DFT results

crystal, space group, system, method, mean nearest-neighbour distance [angstrom], distance between the top and bottom atomic planes of the slab [angstrom], minimum distance between any two atoms [angstrom]
InB2P3, Imm2, "(100) surface, 3.4 Å film", GGA-PBEsol, 1.986, 1.935, 1.890